DFT results

[MS2] ordered CdI₁.₅Cl₀.₅ (space group #166), isolated sheet, 2 ML: electron band mass = 0.45 m_0
[PBE+D3(BJ)] SnGeS4 (space group P2/m) (remark: doubtful): electron band mass = 0.51 m_0
[rev-vdW-DF2] AsClTi (space group #156) (remark: doubtful): electron band mass = 0.97 m_0
[PBE] AlGaIn₃N₈Sc₂Y (space group #8): electron band mass = 0.17 m_0
[PBE+D3(BJ)] Bi2Sb2SeTe5 (space group Pm), sheet, 2 layers: electron band mass = 0.09 m_0
[rev-vdW-DF2] ordered W₀.₅Mo₀.₅Te₂ (space group #8) (remark: doubtful): electron band mass = 0.46 m_0
[PBEsol+D3] SSeSn (space group #12), isolated sheet, 2 ML (remark: doubtful): electron band mass = 0.32 m_0
[r2SCAN] Na₃SSe₅Y₃ (space group #8) (remark: doubtful): electron band mass = 0.53 m_0
[r2SCAN] ordered Mg₀.₅Cd₀.₅SO₄ (space group #38): electron band mass = 0.49 m_0
[PBEsol] ordered In₀.₃₇₅Ga₀.₂₅Al₀.₃₇₅P (space group #8) (remark: doubtful): electron band mass = 0.37 m_0
[PBEsol] MoSTe, isolated sheet (remark: doubtful): electron band mass = 0.64 m_0
[r²SCAN+D3(BJ)] Al4Sb3As (space group P-43m): electron band mass = 0.18 m_0
[PBEsol] MgZn2CdO4 (space group Pm): electron band mass = 0.18 m_0
[PBEsol] InAlB4N6 (space group Cm) (remark: doubtful): electron band mass = 0.84 m_0
[GLLB-SC] WMoS2Se2 (space group Cm), sheet, 2 layers (remark: doubtful): electron band mass = 1.26 m_0
[r²SCAN+D3(BJ)] Zn2Ge2AsP3 (space group C2) (remark: doubtful): electron band mass = 0.37 m_0
[PBE] FeSTe (space group #31) (remark: doubtful): electron band mass = 1.41 m_0
[r²SCAN+rVV10] α-INZr (space group #59): electron band mass = 0.45 m_0
[PBE] ordered Cd₀.₇₅Zn₀.₂₅Te₀.₇₅Se₀.₂₅ (space group #160): electron band mass = 0.05 m_0
[rev-vdW-DF2] 2H-MoTe₂ (space group #194), isolated sheet, 2 ML: electron band mass = 0.55 m_0
[PBEsol] Ba₄O₈PbSn (space group #65): electron band mass = 0.43 m_0
[PBE+U] AgBr₂Cu (space group #160): electron band mass = 0.21 m_0
[PBEsol] O₈Si₂TaY (space group #82) (remark: doubtful): electron band mass = 4.15 m_0
[RPBE] Al₂LuO₉Y₃ (space group #157): electron band mass = 0.43 m_0
[PBE+D3(BJ)] BiI₆Sb (space group #146), isolated sheet, 2 ML: electron band mass = 0.35 m_0
[LDA] O₃Tl₄ (space group #11), isolated sheet, 2 ML: electron band mass = 0.32 m_0
[PBEsol] ordered ZnSn₀.₅Ge₀.₅N₂ (space group #7): electron band mass = 0.11 m_0
[RPBE] MgCdGe2O6 (space group R3): electron band mass = 0.24 m_0
[LDA] HfSSe (space group #156), isolated sheet, 1L nanosheet: electron band mass = 0.33 m_0
[PBEsol] SnAl2GeO6 (space group R3): electron band mass = 0.70 m_0
[PBE+D3(BJ)] InGaSeTe (space group R3m), sheet, 3 layers: electron band mass = 0.13 m_0
[LDA] MnSb2F12 (space group P-1): electron band mass = 0.71 m_0